First-principles data

Task: estimate the PBE0-D3(BJ)/SMD//B3LYP-D4 result for the aqueous oxidation of the Si-H bond of SiH-H on an edge of a ten-atom cage cut from silicon and capped with H, as on a (100) face (a cluster model of silicon) by H2SO5 (3 further explicit waters, etchant at 1 mol/L, its parts already together, one-step oxidation) (remark: this method missed its lab check; B3LYP-D4 and ωB97M-V disagree, so the saddle may be misplaced).
Answer: ΔG‡ at 25 °C (maximum rise in G from the reactants or any prior minimum) 105.9 kJ mol⁻¹ and log10 of the pseudo-first-order Eyring rate constant per bond in s⁻¹ at 25 °C and 1 mol/L preassociated etchant -5.8

Task: estimate the LC-ωPBE-D3(BJ)/SMD//B3LYP-D4 result for the aqueous cleavage of the Si-C bond of SiF3-CH2SiH3 (a cluster model of SiC or SiCO) by water (helped by NH3) (3 further explicit waters, etchant at 1 mol/L, associative path) (remark: this method missed its lab check).
Answer: ΔG‡ at 25 °C (maximum rise in G from the reactants or any prior minimum) 135.2 kJ mol⁻¹ and log10(k_Eyring/s⁻¹) per bond at 25 °C with 1 mol/L etchant -10.9